Q: What does DD-RSH-CAM give for a Co-on-Mo substitution (CoMo) in 2H-MoSe₂ (P6₃/mmc, no. 194) (remark: this method missed its lab check)?
A: The highest stable charge is 0.00 e and the lowest stable charge is -2 e.

Task: estimate the DD-RSH-CAM result for Pd on B's site in Al7BN8 (Cm) (an ordered alloy) (remark: a charge may not be stable).
Answer: highest stable charge 2 e

Task: estimate the DFT-HSE06 result for N on O's site in tetragonal PbTiO3 (P4mm) (on the 2c site with 2 Ti neighbours at a mean 1.97 Å) (remark: a further charge may be stable; not checked against measurements).
Answer: highest stable charge 5 e

Task: estimate the DD-RSH-CAM result for a Pd-on-Al substitution (PdAl) in yttrium aluminum garnet (Y₃Al₅O₁₂) (at the 16a Wyckoff position with 6 O nearest neighbours, average distance 1.92 Å) (remark: a further charge may be stable).
Answer: highest stable charge 1 e and lowest stable charge -3 e

Q: What does DD-RSH-CAM give for a Nb-on-Ge substitution (NbGe) in rutile GeO₂ (P4₂/mnm, no. 136) (remark: a further charge may be stable; this method missed its lab check)?
A: The highest stable charge is 1 e and the lowest stable charge is 0.00 e.

Q: What does DFT-HSE06 give for a Pb-on-Al substitution (PbAl) in α-AlF₃ (remark: this method missed its lab check)?
A: The highest stable charge is 1 e and the lowest stable charge is -1 e.

Task: estimate the DFT-HSE06 result for a Pb-on-In substitution (PbIn) in ordered In₀.₇₅Al₀.₂₅As (P4̄3m, no. 215) (ordered alloy) (remark: this method missed its lab check).
Answer: highest stable charge 1 e and lowest stable charge 0.00 e

Q: What does DFT-HSE06 give for interstitial Ag in zinc-blende ZnSe (F-43m) (remark: a lower state may be missing; this method missed its lab check)?
A: The highest stable charge is 1 e and the lowest stable charge is 0.00 e.